Cu3Au-type Ir3Ti, zirconium at the titanium position, 1 in every 8 substituted / DFT-HSE06 (remark: doubtful: it includes the strain energy of another functional's geometry) / substitution energy 0.02 eV
Ga2AuSe4 (P-42m, tetragonal), germanium at the gallium position, 1 in every 8 substituted / r2SCAN+rVV10 / substitution energy 0.75 eV
BaTiO3 (Amm2), Au substituting for Ti, 1 in 6 / DFT-PBEsol / substitution energy 10.50 eV
NiAs-type SnPt, silicon at the tin position, 1 in every 24 substituted / DFT-HSE06 / substitution energy 0.36 eV